an AgBiP2Se6 monolayer isostructural with monolayer CuInP2S6 (uniform polarization reversal at fixed lattice, starting with the dipole pointing up, s is the path length over all atoms) was studied in r2SCAN+rVV10 (remark: not checked against measurements), where its energy relative to the start at s = 0.06 Å equals 0.1 meV per 10-atom cell, its energy relative to the start at s = 0.16 Å equals 0.5 meV per 10-atom cell, its energy relative to the start at s = 0.25 Å equals 0.8 meV per 10-atom cell, its energy relative to the start at s = 0.33 Å equals 1.1 meV per 10-atom cell and its energy relative to the start at s = 0.41 Å equals 1.1 meV per 10-atom cell.